Computed values

a single Ta adatom on Pt(111) under 3% of biaxial compression was studied in r2SCAN+rVV10 (remark: the program warned about an electronic state), where its distance to the nearest Pt atom (at the easiest hop's saddle) equals 2.34 Å, its height above the clean surface's outermost atom (at the easiest hop's saddle) equals 1.77 Å, its Bader charge (at the easiest hop's saddle) equals 1.43 e and its magnitude of its Hirshfeld spin moment (at the easiest hop's saddle) equals 0.00 μB.